formula, space group, theory, ρ_calc [g cm⁻³], cohesive energy per atom [eV atom⁻¹], N(EF) [per eV per atom]
Ca5Re6O24, C2, r2SCAN meta-GGA, 5.95, 5.82, 0.205